Computed values

r²SCAN predicts that monoclinic As6 Pt4 Sr1 (space group C2/c) has an elastic modulus c11 of 199 GPa, an elastic modulus c12 of 109 GPa, an elastic modulus c13 of 60.9 GPa, an elastic modulus c22 of 219 GPa, an elastic modulus c23 of 70.9 GPa and an elastic modulus c33 of 247 GPa. r²SCAN predicts that triclinic F2 K9 O32 Si12 Sm3 (space group P-1) has an elastic modulus c45 of 1.5 GPa, an elastic modulus c46 of -2.8 GPa and an elastic modulus c56 of 1.7 GPa. r²SCAN gives orthorhombic B2 Cr1 Fe1 (space group Amm2) an elastic modulus c44 of 206 GPa, an elastic modulus c55 of 224 GPa and an elastic modulus c66 of 247 GPa. r²SCAN gives tetragonal In1 La2 Ni1 (space group P4/mmm) an elastic modulus c11 of 79.4 GPa, an elastic modulus c12 of 34.0 GPa, an elastic modulus c13 of 48.8 GPa, an elastic modulus c33 of 76.9 GPa, an elastic modulus c44 of 16.3 GPa and an elastic modulus c66 of 15.5 GPa.